Task: estimate the DFT (PBEsol) result for the (110) facet of tetragonal V2Mo (space group I4/mmm, tetragonal) (thickness t = 12.8 Å).
Answer: density of states within about 0.2 eV of the Fermi level 1.166 states/eV per atom

Q: What does SOGGA give for the (100) facet of tetragonal HfPtPdCu (space group I-4m2, tetragonal) (thickness t = 7.9 Å)?
A: The density of states within about 0.2 eV of the Fermi level is 0.835 states/eV per atom.

Q: What does vdW-DF2 give for a (100) film of Hf2IrSi2 (≈8-Å-thick layer, indices in the ordered crystal's lattice basis)?
A: The density of states within about 0.2 eV of the Fermi level is 0.713 states/eV per atom.

Task: estimate the r2SCAN meta-GGA result for a (0001) film of CoPd (thickness ≈ 8 Å, indexed as {111} in the underlying cubic cell, Pt substituted for the outermost Pd).
Answer: density of states within about 0.2 eV of the Fermi level 0.674 states/eV per atom, spin polarisation near the Fermi level -52.09 % and largest spin moment on one atom 2.100 μB

Task: estimate the WC result for a (0001) film of Au3Sb2 (thickness ~8 Å, Pt replacing the outermost Au atoms).
Answer: density of states within about 0.2 eV of the Fermi level 0.550 states/eV per atom

Q: What does HSE06 hybrid DFT give for the (11-20) facet of hexagonal MgV4GaC2 (space group P-6m2, hexagonal) (thickness t = 4.4 Å)?
A: The density of states within about 0.2 eV of the Fermi level is 0.477 states/eV per atom.

Task: estimate the r2SCAN meta-GGA result for a (100) film of SrCo2Ga2 (thickness ~10 Å, Cd replacing the outermost Ga atoms) (remark: doubtful).
Answer: density of states within about 0.2 eV of the Fermi level 0.544 states/eV per atom, spin polarisation near the Fermi level -2.74 % and largest spin moment on one atom 1.864 μB

Task: estimate the DFT (PBEsol) result for tetragonal Ta2NbSi2 (space group P4/mbm, tetragonal).
Answer: density of states within about 0.2 eV of the Fermi level 0.611 states/eV per atom, shear modulus (Hill average) 120.8 GPa, Young's modulus (Hill average) 305.7 GPa, elastic constant C11 371.2 GPa, elastic constant C12 143.6 GPa and elastic constant C13 155.3 GPa